When an O atom (bonded to 1 In and 3 Zn; 3.03 Å from the defect) at interstitial H (charge +1; as a hydroxyl; nearest metals Zn at 2.3 Å, Zn at 2.4 Å, In at 2.7 Å, Zn at 2.9 Å and Zn at 3.2 Å) in amorphous In-Zn oxide (In:Zn = 1:3) is calculated with LAK on r²SCAN geometries (remark: such values missed their lab check; a learned potential made the glass; includes a lasting rearrangement of the glass; the sign means little, as η is near 1), the C_Q(¹⁷O) is -2.22 MHz.

When an ordered monolayer of the alcohol C10H5F17O (R-OH → RO* + H*, R = 1H,1H,2H,2H-perfluorodecyl, H* on a surface anion) on bare wurtzite ZnO(10-10) (2.39 molecules per nm², 2 per cell) is calculated with rev-vdW-DF2 (remark: this kind of calculation missed its lab check; protons moved, so the layer isn't quite the equation's product), the adlayer thickness from the outermost atom of the uncoated surface to that of the adsorbates, disregarding hydrogen is 10.3 angstrom.

We ran transition-state theory on rev-vdW-DF2//r²SCAN+rVV10 on the etch step Cl2(g) → Cl (on a further Ge) + Cl (on the site's own Ge), with the surface's Ge-Ge and Ge-Ge parted, and Ge-H formed (the first reaction of Cl2 near the Ge-Ge chain bond of (*Ge)(*GeH)2GeH) on Ge(110), with one H on each top Ge atom (1.36 nm² cell) (remark: r2SCAN+rVV10 missed its lab check on barriers; a lower path may exist; another bond may react more easily) and found that its common logarithm of the rate in s⁻¹ per empty site for crossing the barrier from the gas at 1 Torr and 25 °C is -2.9, its common logarithm of the rate in s⁻¹ per empty site for crossing the barrier from the gas at 1 Torr and 250 °C is -0.1, its common logarithm of the rate in s⁻¹ per empty site for crossing the barrier from the gas at 1 Torr and 600 °C is 1.5, its common logarithm of the rate coefficient in s⁻¹ for crossing the barrier from the adsorbed state at 25 °C is 3.0, its common logarithm of the rate coefficient in s⁻¹ for crossing the barrier from the adsorbed state at 250 °C is 7.3 and its common logarithm of the rate coefficient in s⁻¹ for crossing the barrier from the adsorbed state at 600 °C is 9.6.

We ran LAK + Landauer transport on S at the Σ9 symmetric tilt GB in fcc Ir with boundary plane (114) and tilt axis [1-10] (interstitial, 3.19 solute atoms per nm²) (remark: the same calculation in r2SCAN missed its lab check on pure metals' clean boundaries; a lower structure may exist; the solute changed the boundary's structure; may not be converged) and found that its solute-induced increase in specific grain boundary resistance is 0.152 fΩ m², its resistance-area product is 0.722 fΩ m², its mean electron reflection probability is 59.3 % and its area-normalized Landauer conductance is 0.8215 ×10¹⁵ S/m².

When the band of the Si-O stretch of O bonded to Hf and Si (mixed with the C-C stretch of CH3 bonded to C; the higher in wavenumber of 2 such; 2 modes per cell) at the reacting site after the step O-H* + (O)2Hf(NEtMe)2* → (O)3Hf(NEtMe)* + HNEtMe (earlier: Hf(NEtMe)4 binds at O-H and loses NEtMe as HNEtMe, then the grafted group loses NEtMe as HNEtMe to another O-H) on OH-terminated amorphous SiO₂ (4.1 OH nm⁻²) (1.5 nm² cell) is calculated with r²SCAN+rVV10 (remark: such values missed their lab check in r2SCAN+rVV10; one small patch, and a learned potential made the glass; the product may have lower forms), the intensity-weighted average harmonic wavenumber is 1080 1/cm.

We ran HSE06 on r²SCAN geometries on an O atom (bonded to 1 In and 2 Ga; to 1 In and 3 Ga without the defect; 2.12 Å from the defect) at an O vacancy holding one H (charge +1; as H on metal; the missing O was bonded to 1 In, 1 Ga and 2 Zn; nearest metals Zn at 1.9 Å, Zn at 1.9 Å, In at 2.2 Å, Ga at 2.5 Å and Ga at 3.6 Å) in amorphous In-Ga-Zn oxide (In:Ga:Zn = 1:4:1) (remark: such values missed their lab check; a learned potential made the glass) and found that its C_Q(¹⁷O) is 5.52 MHz.

When a complex of the H interstitial and the H interstitial (Hᵢ–Hᵢ) in β-silicon nitride (P6₃/m, No. 176) (net spin 1 μB at charge -1 and 0 μB at charge -2, in a metastable form at charge -1) is calculated with r²SCAN (remark: one charge is never the lowest (negative U); the pair isn't bound at some charges; such barriers missed their lab check, and real ones can be far lower), the classical electron trapping barrier from configuration-coordinate potential energy curves, defect charge -1 before capture is 0.33 eV, the ΔEb for e⁻ capture (Marcus), initial charge state -1 is 0.83 eV and the Marcus activation energy for hole capture by the defect in charge state -2 is 0.17 eV.

When an unsupported (112) nanosheet comprising 8 cationic layers of t-Hf₀.₅Zr₀.₅O₂ (P42/nmc) (indexed on a 3.6 × 3.6 × 5.2 Å cell, Hf and Zr in alternate planes, at -1.5% biaxial strain, bare) is calculated with one-shot HSE06 on r²SCAN+rVV10 orbitals and geometries (remark: this method missed its lab check; the k-mesh can miss a band edge), the ionisation potential from the bulk valence band maximum averaged over the two faces is 8.02 eV.

When an O atom (in CH3O3S; bonded to S) of the adsorbed product of the step OH* + MeSO3H → O3SMe* + H2O on (001)-oriented anatase TiO₂ after surface hydroxylation (4.7 × 10¹⁴ terminal OH groups/cm²) (coverage 0.78 per nm²) is calculated with HSE06 ΔSCF on r²SCAN+rVV10 geometries (remark: its lab check passed, but had no case like this; the real surface's full reconstruction is left out; the product may have lower forms), the O 1s BE (vs. E_vac of the adsorbate-free surface, one-point calibration to experiment) is 537.53 eV and the O 1s core-level shift with respect to the substrate line is 1.77 eV.

We ran HSE06 on r²SCAN geometries on an O atom (bonded to 3 Ga; 3.47 Å from the defect) at interstitial H (charge -1; as a hydroxyl; nearest metals Ga at 2.3 Å, Zn at 2.4 Å, Zn at 2.6 Å, Zn at 2.7 Å and Zn at 2.9 Å) in amorphous gallium zinc oxide with an atomic Ga:Zn ratio of 1:1 (remark: such values missed their lab check; a learned potential made the glass; metals trap two of the electrons) and found that its C_Q(¹⁷O) is 5.56 MHz.

When the C interstitial (Cᵢ) in Ga₃AlP₄ (P-43m, No. 215) (an ordered alloy) is calculated with G0W0@r²SCAN + r²SCAN relaxation energies (remark: a lower state may be missing; a charge may not be stable; not converged with the cell's size; not checked against measurements), the E(+2/+1) - E_VBM is 0.35 eV.

We ran HSE06 on r²SCAN geometries on a Ga atom (bonded to 4 O; 3.72 Å from the defect) at an O vacancy (charge 0; the missing O was bonded to 2 In and 1 Ga; nearest metals In at 1.5 Å, In at 1.8 Å, Ga at 2.2 Å, In at 3.6 Å and Ga at 3.7 Å) in amorphous multicomponent oxide with In, Ga and Zn cations in a mole ratio of 3:2:1 (remark: such values missed their lab check; a learned potential made the glass; the structure isn't a minimum in HSE06) and found that its C_Q(⁷¹Ga) is -7.9 MHz.

We ran PBEsol ΔSCF on r²SCAN+rVV10 geometries on an N atom (in C4H12NSi; bonded to 2 C and Si; accepting an H bond from O) of the adsorbed product of the step O-H* + SiH2(NEt2)2 → O-SiH2(NEt2)* + HNEt2 on Si(100)-(2×1), with one OH and one H on each dimer, and every OH on the same side of the row (coverage 0.85 per nm²) (remark: its lab check passed, but had no case like this; the surface is metastable, as it has a lower form; the product may have lower forms) and found that its N 1s BE (vs. E_vac of the adsorbate-free surface, one-point calibration to experiment) is 403.57 eV.

When WCl₅ adsorbed on the silicon-terminated (112) face of tetragonal WSi₂ already covered with 18.5 tungsten atoms per square nanometer (1.24 nm² cell) is calculated with rev-vdW-DF2 (remark: an adsorbed state may be short-lived; it may split as it lands; the layer is metastable), the q_ads (Bader) is -1.82 e, the ΔWF on adsorption is 0.55 eV and the ω_max of the adsorbate (harmonic) is 309 1/cm.

When interstitial O near the interface of amorphous Al2O3 on bixbyite In2O3(001) (2.7 Å into the amorphous Al2O3 from interface 2, bonded to 1 Al + 1 In + 1 O at charge +2, bonded to 2 Al + 2 In at charge -2) is calculated with HSE06 (remark: one site in one model; one charge is only metastable; includes a wider rearrangement of the stack; the defect moves or rebonds away from this site; not converged with the cell's size; its depth differs with its charge; this method missed its lab check; includes rebonding), the mass-weighted displacement ΔQ between charge states 0 and -2 is 21.9 amu^½ Å.

We ran r²SCAN on (100) cleavage with Li replacing Cu atoms at the fracture plane in copper (Cu) (Fm-3m, No. 225) (3.92 Li per nm² or 1 per 4 primitive cells of the plane, neutral cell, cut between atomic planes 1.79 Å apart) (remark: this method missed its lab check) and found that its change in relaxed cleavage energy per lithium atom (energy of segregation from the crystal to the cleaved surface, negative means embrittlement) is -0.64 eV and its relative change in relaxed work of separation with respect to the pure crystal is -11.6 %.

When atomic O on the Si-terminated C49-TiSi2(021) surface (axes a < c < b, 1.2 O atoms/nm², most stable site) is calculated with RPBE on rescaled rev-vdW-DF2 geometries (remark: the same calculation in rev-vdW-DF2 missed its lab check on pure metals; the real surface would probably be partly covered by its own adatoms), the ΔE_ads for H₂O(g) + * → O* + H₂(g) (negative if exothermic) is -0.91 eV.

We ran r²SCAN on Y substituting for Al (YAl) in Ni₂Al₃ (P-3m1, No. 164) (the lowest of the inequivalent sites, rich limits set by the pure elements or spontaneous vacancies, ignoring other compounds) (remark: not checked against measurements) and found that its dissolution energy of Y from bulk Y (Ni-rich) is 0.78 eV and its dissolution energy of Y from bulk Y (Al-rich) is 1.84 eV.

When Ge substituting for Sb (GeSb) in Al₈SbAs₇ (F-43m, No. 216) (an ordered alloy) is calculated with r²SCAN with HSE06 band edges (remark: may be too deep; only probably shallow; this method missed its lab check), the E(0/-1) - E_VBM is 0.22 eV and the E_CBM - E(0/-1) is 1.44 eV.

We ran r²SCAN+rVV10 on a single Ag adatom at a close-packed step of Al(100) (remark: this method missed its lab check on barriers) and found that its activation energy for adatom hopping on the upper terrace is 0.619 eV, its energy barrier for hops parallel to the step, at its lower edge is 0.408 eV, its step-descent barrier by hopping, from the upper step edge is 0.726 eV, its additional step-edge barrier for hopping down, taken as descent saddle energy minus terrace saddle energy is 0.108 eV, its downhill exchange barrier at the step, from the upper edge is 0.714 eV and its Ehrlich–Schwöbel barrier via atomic exchange (saddle-point energy at the step minus that on the terrace) is 0.095 eV.

When ruthenium (Ru) (Fm-3m, No. 225) (in compression along [100], other stresses relaxed) is calculated with RPBE (remark: past the first instability in r2SCAN), the σ_true (compression positive) at compressive strain ε = 10% is 36.5 GPa, the σ_true (compression positive) at compressive strain ε = 12% is 41.8 GPa, the σ_true (compression positive) at compressive strain ε = 14% is 44.2 GPa, the σ_true (compression positive) at compressive strain ε = 14.5% is 44.4 GPa, the σ_true (compression positive) at compressive strain ε = 15% is 44.3 GPa and the σ_true (compression positive) at compressive strain ε = 15.5% is 43.6 GPa.

When an As vacancy near the interface of Al2O3 on As-terminated GaAs(001) (9.4 Å into the GaAs from interface 1, the upper As-terminated (001) face of GaAs against Al2O3, at a site bonded to 4 Ga) is calculated with r²SCAN (remark: one site in one model; a metastable level in HSE06; the defect moves or rebonds away from this site; not converged with the cell's size; the same calculation in HSE06 missed its lab check), the E(-1/-2) − EV, with EV of GaAs is 0.82 eV and the E(-2/-3) − EV, with EV of GaAs is 0.46 eV.

We ran r²SCAN on an In atom (bonded to 5 O and 1 H; to 6 O without the defect; 2.25 Å from the defect) at an O vacancy with one H 3.4 Å away (charge -1; as H on metal; the missing O was bonded to 3 In and 1 Ga; the metals nearest to the vacant site are Ga at 1.5 Å, Zn at 1.9 Å, Ga at 2.2 Å, Zn at 3.2 Å and Ga at 3.3 Å) in amorphous form of InGaZnO₄ (remark: such values missed their lab check, which had only other elements; a learned potential made the glass; metals trap two of the electrons, and in HSE06 such forms are almost never as stable as charge +1) and found that its indium-115 quadrupolar coupling C_Q is 85 MHz and its quadrupolar asymmetry parameter ηQ is 0.54.

When the gas-phase abstraction Co(acac)2 + Cl → Co(CH3C(O)CHC(CH2)O)(acac) + HCl (acac: acetylacetonate) is calculated with PBE0-D3(BJ)//ωB97X-D3(BJ) (remark: the same calculation in ωB97M-V missed its lab check on activation energies), the activation enthalpy at 298 K (from separated reactants, quintet path) is -37.5 kJ/mol.

When zirconia (ZrO₂) (Pca2₁, No. 29) (polar orthorhombic structure, axes b < c < a, in shear on (001) along [100], other stresses relaxed) is calculated with r²SCAN, the bond distance r_Zr–O (bond with the largest elongation, shear strain 7%) is 2.467 angstrom.

When Nb substituting for Ga (NbGa) in monoclinic gallium oxide (charge +1, spin 1/2, on the Ga site with 6 O at a mean 2.00 Å, about Cs symmetry, nucleus: Nb with 6 O at 1.97 to 2.14 Å, part of the defect and with the most spin) is calculated with HSE06 (remark: not checked against measurements), the ⁹³Nb NQCC is 53.4 MHz and the electric field gradient asymmetry parameter is 0.85.

When an O atom (neighbours Ga at 1.86 Å (which has 4 O), In at 2.11 Å (5 O), In at 2.11 Å (6 O); 2.78 Å from the defect) at an O vacancy (charge +2; the missing O was bonded to 3 In and 1 Ga; nearest metals In at 2.4 Å, Ga at 2.5 Å, In at 2.5 Å, In at 2.6 Å and Ga at 3.3 Å) in amorphous In-Ga oxide (In:Ga = 2:1) is calculated with r²SCAN (remark: such values missed their lab check; a learned potential made the glass; includes a lasting rearrangement of the glass), the C_Q(¹⁷O) is 5.08 MHz and the quadrupolar asymmetry parameter ηQ is 0.65.

When an In atom (bonded to 2 O at 2.06 to 2.32 Å and 2 P at 2.52 to 2.55 Å; 2.6 Å from the defect's centre; 0.8 Å into the InP from the interface) at interstitial H (charge +1; at the interface) in a stack of HfO₂ film on the In-terminated InP(001) substrate is calculated with HSE06 ΔSCF (remark: atoms' shifts narrowly missed their lab check; one small model of the interface), the In 3d core-level shift (CLS) from the mean binding energy inside the InP in the absence of the defect is 0.42 eV.

When antipolar o-ZrO₂ (Pbca) with 6.25% La cation substitution compensated by 1.56% vacancies on the O sublattice (clamped to the polar phase's (001) plane at +2% biaxial strain, in its own lowest orientation, one quasi-random Zr30La2O63 cell) is calculated with r²SCAN (remark: not checked against measurements), the smallest of the three pseudocubic lattice parameters is 4.999 angstrom, the second-longest pseudocubic lattice parameter is 5.201 angstrom and the maximum pseudocubic lattice parameter is 5.423 angstrom.

When a complex of a missing Al atom and Zr substituting for Al (VAl–ZrAl) in aluminum nitride (AlN) (charge 0, spin 1, about Cs symmetry, nucleus: Zr with 5 N at 1.95 to 2.57 Å, part of the defect, 4.27 Å from the atom with the most spin) is calculated with HSE06 (remark: the isotropic part is numerically unsure by about 3 MHz; the isotropic part lacks core polarization), the isotropic hyperfine parameter a for zirconium-91 is 0.67 MHz.

We ran r²SCAN on an O atom (bonded to 3 Ga; 3.18 Å from the defect) at an O vacancy with two H 3.5 and 4.1 Å away (charge 0; as two H on metals; the missing O was bonded to 1 In and 2 Ga; the metals nearest to the vacant site are Ga at 2.0 Å, In at 2.0 Å, Ga at 2.3 Å, In at 3.0 Å and In at 3.5 Å) in amorphous indium gallium oxide with an atomic In:Ga ratio of 1:2 (remark: not checked against measurements; a learned potential made the glass; with the core hole its sign may differ) and found that its O 1s XPS binding energy shift (initial-state approximation) referenced to the mean of all O sites in the defect-free film is 0.52 eV and its initial-state contribution to the O 1s binding energy shift, referenced to the same atom with no defect present is 0.29 eV.

When the reaction AlH2(acac)* → AlH(acac)* + H* on Al/Cu-terminated θ-CuAl2(101) (acac: acetylacetonate) is calculated with rev-vdW-DF2 (remark: this method missed its lab check; the surface itself rearranges), the intrinsic activation energy of the surface step, from the adsorbed reactant is 0.15 eV and the energy of the activated complex relative to the reactant in the gas phase is -1.40 eV.